DFT results

formula  symmetry  method  average vibrational frequency of the vanadium atoms [cm⁻¹]  average vibrational frequency of the chlorine atoms [cm⁻¹]
VCl3 (vanadium(III) chloride)  #2  r²SCAN+U+rVV10  236  197